{"formula": "3C-silicon carbide", "case": "V_C-O_C complex, lowest-energy configuration for each charge state", "xc": "DD-r²SCAN", "remark": "not checked against measurements", "minimum principal component of the elastic dipole tensor for q = 0 (positive = expansive) [eV]": -27.2, "second-largest principal component of the elastic dipole tensor for charge state 0 (positive if the defect expands the lattice) [eV]": 4.4, "largest principal value of the elastic dipole tensor in charge state 0 (positive for lattice expansion) [eV]": 16.2}
{"formula": "ferroelectric orthorhombic hafnia", "case": "V_Hf-Ti_Hf complex, lowest-energy configuration for each charge state", "xc": "DD-r²SCAN", "remark": "not checked against measurements", "lowest principal value of the force dipole tensor at defect charge q = -2, Fermi level at the top of the valence band (positive when it dilates the crystal) [eV]": -7.4, "intermediate principal component of the defect elastic dipole in charge state -2, Fermi energy at the valence-band maximum, positive for a defect that expands the host [eV]": 4.9, "maximum principal elastic dipole, charge -2, EF − E_VBM = 0 (positive for expansion) [eV]": 14.2}